formula  space group  theory  remark  mixing enthalpy with respect to P4/mmm RbMgH2F and P4/mmm RbMgH2Cl [meV atom⁻¹]
Rb2Mg2H4ClF  No. 139  PBEsol  doubtful: the cell and its end members may not have kept one structure  19.59